According to SG4, a neutral Hf-on-Ti antisite in HfWTi2O8 (Cmmm) (24-atom cell) has a density of states within about 0.4 eV of the Fermi level of 0.498 states/eV per atom.